Computed values

| Formula | Symmetry | System | Method | Remark | Result |
|---|---|---|---|---|---|
| the aqueous cleavage of the Ge-Ge bond of Ge(OGeH3)3-GeH3 (a cluster model of germanium under its native oxide) by OH⁻ | - | 3 further explicit waters, etchant at 1 mol/L, associative path | ωB97M-V/C-PCM//B3LYP-D4 | this method missed its lab check | ΔG of the product complex vs. separated reactants (25 °C) 1.0 kJ/mol |
| the reaction MoOF4* → MoF4* + O* on Mo(321) | - | - | rev-vdW-DF2 | this method puts whole depositions too far uphill | surface reaction energy ΔE, each adsorbate in its own cell -1.05 eV |
| CH3OH* → CH3* + OH* on the Si-terminated C49-TiSi2(021) surface (a < c < b) | - | - | optB88-vdW//rev-vdW-DF2 | the same calculation in rev-vdW-DF2 missed its lab check; a structure isn't fully relaxed; a lower path, on which other bonds change too, may exist | activation barrier relative to the adsorbed reactant 0.63 eV; E_a,app (from the gas-phase reactant) 0.11 eV |
| orthorhombic C2LuNi | Amm2 | r2SCAN-relaxed structure, a < b < c | PBEsol + Boltzmann transport with a constant mean free path | not checked against measurements; the lattice has imaginary phonons at 295 K in one or more functionals | transverse orbital magnetoresistance Δρ/ρ at Bλ = 100 T nm (averaged over three axes) 0.47 %; transverse orbital magnetoresistance Δρ/ρ at Bλ = 1000 T nm (averaged over three axes) 21 %; relative resistivity change from orbital motion in a longitudinal magnetic field, averaged over three axes at Bℓ = 100 T nm 0.21 %; relative resistivity change from orbital motion in a longitudinal magnetic field, averaged over three axes at Bℓ = 1000 T nm 12 % |
| BCl3 in the solid state | - | molecular crystal, sp. gr. P63/m, Z(primitive) = 2 | r2SCAN+rVV10//rev-vdW-DF2 | the same calculation in rev-vdW-DF2 missed its lab check on differences between like compounds | static-lattice sublimation energy 41.6 kJ/mol; enthalpy of sublimation at 298 K 36.7 kJ/mol |
| monoclinic ZrO2 | P21/c | As on Zr's site, in its lowest form at each charge | r2SCAN | not checked against measurements | (+/-) transition level above the valence band 1.61 eV; ∂(ε(+1/-1) − E_VBM)/∂P 36 meV/GPa; pressure coefficient of E_C − ε(+1/-1) -35 meV/GPa |
| dissociation of adsorbed ZnF2 into adsorbed ZnF and F on W(110) | - | - | harmonic transition-state theory on optB88-vdW//rev-vdW-DF2 | the same calculation in rev-vdW-DF2 missed its lab check on barriers; no saddle, as the path falls straight to the products | log10 k_b (s⁻¹ per site, unit coverages) at 300 °C 10.2; log10 of the reactive sticking coefficient at 300 °C 0.0 |
| Ca/Zr co-substituted wurtzite AlN with cation-site fractions of 8.33% Ca and 8.33% Zr | - | (0001) film, +3% epitaxial strain, one Al40Ca4Zr4N48 SQS supercell | PBEsol | the same calculation in r2SCAN+rVV10 missed its lab check | high-frequency dielectric constant perpendicular to the c axis 5.18; extraordinary component of the high-frequency dielectric tensor, E ∥ c 5.47 |
| H-covered diamond(111) | - | neutral Ge atom on C's site, in-plane supercell area of 0.88 nm² | RPBE//r2SCAN+rVV10 | r2SCAN+rVV10 missed its lab check | segregation energy from the eighth atomic layer to the top atomic layer (negative if favourable) -2.66 eV; segregation energy from the eighth atomic layer to the second atomic layer (negative if favourable) -1.79 eV; segregation energy from the eighth atomic layer to the third atomic layer (negative if favourable) -0.73 eV; segregation energy from the eighth atomic layer to the fourth atomic layer (negative if favourable) -0.15 eV |
| amorphous In-Ga oxide (In:Ga = 2:1) | - | O atom (bonded to 2 In and 2 Ga; 3.63 Å from the defect) at an O vacancy holding two H (charge +2; as one H on metal and a hydroxyl; the missing O was bonded to 3 In and 1 Ga; nearest metals In at 2.1 Å, Ga at 2.1 Å, In at 2.4 Å, In at 2.6 Å and In at 3.3 Å) | HSE06 on r2SCAN geometries | such values missed their lab check; a learned potential made the glass | C_Q(¹⁷O) 2.75 MHz |
| bare a-Al2O3 | - | C atom (in CH3; bonded to 3 H, and to Al of the surface) of reacted AlMe3 (split into C2H6Al (on Al and O) and CH3 (on Al)), surface coverage 0.90 nm⁻² | r2SCAN+rVV10 | one small patch, and a learned potential made the glass; other products may be lower | shortest C–H bond length 1.09 Å; max. C-H bond distance 1.10 Å; C–Al(surf) bond length 1.99 Å; height relative to the topmost heavy atom of the surface before adsorption 0.5 Å |
| the aqueous reaction H2O2 + Ge(OH)(SiH3)3 → H2O + Ge(OH)(SiH3)2(OSiH3) | - | undissociated molecules at 1 mol/L in pure water, no explicit solvent | LC-ωPBE-D3(BJ)/SMD//B3LYP-D4 | checked against only a few measurements | free energy of reaction ΔG_r (T = 25 °C) -433.0 kJ/mol |
| cubic indium arsenide (InAs) | F-43m | Si_In at the (111) intrinsic stacking fault, charge q = +1, vs. the same site in the bulk on the polar fault's lower-energy side | PBEsol on rescaled r2SCAN geometries (VASP) | not checked against measurements; uncertain by about 0.005 eV from the potential step across the fault | site energy at 0.4 Å from the fault center toward the cation face (hexagonal stacking) 0.020 eV; E_site (hexagonal stacking, 3.1 Å from the fault midplane toward the anion face) 0.048 eV; relative energy of the site with local cubic stacking 4.0 Å from the fault midplane on the cation-face side -0.008 eV |
| Br_P substitutional impurity in free-standing 2D black phosphorus (phosphorene) | - | - | HSE06 | not checked against measurements | formation energy when neutral (from solid Br and black P) 0.93 eV; formation energy when neutral (with P from the monolayer itself and the rest from the elements) 0.94 eV |
| hexagonal AgIn3Zr5 | P6_3/mcm | r²SCAN geometry | PBEsol | - | resistivity–mean free path product for transport along a, constant-λ approximation 30.7 ×10⁻¹⁶ Ω m²; ρλ along the c axis at constant λ 9.65 ×10⁻¹⁶ Ω m²; resistivity × mean free path (constant MFP, based on direction-averaged conductivity) 17.8 ×10⁻¹⁶ Ω m² |
| Al in place of one Rh atom 0.8 Å below the Si-terminated MnP-type RhSi(011) surface | - | axes b < a < c | rev-vdW-DF2 | this method missed its lab check on pure metals | substitutional energy of Al at the Rh site (μ_Al and μ_Rh from the pure solids) 1.04 eV; segregation energy E_seg with respect to the same type of site at a depth of 3.3 Å (negative if this site is favoured) -0.37 eV |